{"compound": "Cu1 F6 Rb2 Rh1", "space_group": "Fm-3m, no. 225", "method": "DFT-HSE06", "me* [m_e]": 0.98}
{"compound": "C1 Si1 Ta2", "space_group": "P6₃/mmc, no. 194", "method": "LAK", "remark": "doubtful: it includes the strain energy of another functional's geometry", "formation energy [eV atom⁻¹]": -0.51}